Simulation summary

r²SCAN, quasi-harmonic to first order predicts that SrPtSi3 (I4mm) has a coefficient of linear thermal expansion parallel to c at 300 K from DFT with the r2SCAN functional of 8.2 10⁻⁶/K.